{"formula": "C", "sg": "Fd-3m", "case": "Rh on C's site, charge 0, spin 1/2, about C3v symmetry, nucleus: C with 4 C at 1.52 to 1.54 Å, 3.65 Å from the atom with the most spin, mean of 3 alike", "xc": "HSE06", "principal ¹³C hyperfine coupling constant of smallest magnitude [MHz]": 6.76, "¹³C hyperfine tensor eigenvalue with the second-largest absolute value [MHz]": 6.84, "¹³C hyperfine tensor eigenvalue with the largest absolute value [MHz]": 10.1, "part of the ¹³C hyperfine constant a_iso due to core-electron spin polarization [MHz]": -0.83}
{"formula": "4H-SiC", "sg": "P63mc", "case": "vanadium (V, which isn't a vacancy) on Si's site next to a vacancy of Si, 4H polytype, charge -2, spin 1/2, on the hexagonal site of Si and the quasi-cubic site of Si, about C1 symmetry, nucleus: C with 4 Si at 1.87 to 1.91 Å, 2.93 Å from the atom with the most spin", "xc": "HSE06", "remark": "the ground state is unsure", "principal ¹³C hyperfine coupling constant of smallest magnitude [MHz]": 10.1, "¹³C hyperfine tensor eigenvalue with the second-largest absolute value [MHz]": 10.3, "¹³C hyperfine tensor eigenvalue with the largest absolute value [MHz]": 19.7, "part of the ¹³C hyperfine constant a_iso due to core-electron spin polarization [MHz]": -3.06}
{"formula": "germanium-I", "case": "(C_Ge–N_Ge) defect complex, at the measured lattice, charge -2, spin 1/2, about C1 symmetry, nucleus: C with 1 N at 1.24 Å and 2 Ge at 2.05 to 2.10 Å, part of the defect, 4.3 Å from the atom with the most spin", "xc": "HSE06", "remark": "probably depends on the cell's size", "principal ¹³C hyperfine coupling constant of smallest magnitude [MHz]": 1.72, "¹³C hyperfine tensor eigenvalue with the second-largest absolute value [MHz]": 2.06, "¹³C hyperfine tensor eigenvalue with the largest absolute value [MHz]": 2.35, "part of the ¹³C hyperfine constant a_iso due to core-electron spin polarization [MHz]": -0.14}
{"formula": "w-aluminum nitride", "case": "(C_N–Mg_Al) defect complex, charge 0, spin 1, about Cs symmetry, nucleus: C with 3 Al at 1.95 to 2.03 Å and 1 Mg at 2.24 Å, part of the defect and with the most spin", "xc": "HSE06", "remark": "the ground state is unsure", "principal ¹³C hyperfine coupling constant of smallest magnitude [MHz]": -41.8, "¹³C hyperfine tensor eigenvalue with the second-largest absolute value [MHz]": 45.4, "¹³C hyperfine tensor eigenvalue with the largest absolute value [MHz]": 55.2, "part of the ¹³C hyperfine constant a_iso due to core-electron spin polarization [MHz]": -69.7}
{"formula": "zinc-blende boron nitride", "case": "(C_N–S_N) defect complex, charge +1, spin 1/2, about Cs symmetry, nucleus: C with 4 B at 1.57 to 1.70 Å, part of the defect and with the most spin", "xc": "HSE06", "principal ¹³C hyperfine coupling constant of smallest magnitude [MHz]": -25.1, "¹³C hyperfine tensor eigenvalue with the second-largest absolute value [MHz]": -25.2, "¹³C hyperfine tensor eigenvalue with the largest absolute value [MHz]": 102, "part of the ¹³C hyperfine constant a_iso due to core-electron spin polarization [MHz]": -47.4}
{"formula": "HfZrO4 (HZO)", "sg": "#7", "case": "(C_O–Ti_Hf) defect complex, polar orthorhombic phase, Hf and Zr in alternate (001) planes, charge -1, spin 1/2, on the O site with 2 Hf and 1 Zr at a mean 2.11 Å, about C1 symmetry, nucleus: C with 1 Ti at 1.90 Å, 1 Hf at 2.25 Å and 1 Zr at 2.27 Å, part of the defect and with the most spin", "xc": "HSE06", "remark": "this charge is never the stable one", "principal ¹³C hyperfine coupling constant of smallest magnitude [MHz]": -15.2, "¹³C hyperfine tensor eigenvalue with the second-largest absolute value [MHz]": -16.9, "¹³C hyperfine tensor eigenvalue with the largest absolute value [MHz]": 141, "part of the ¹³C hyperfine constant a_iso due to core-electron spin polarization [MHz]": -63.8}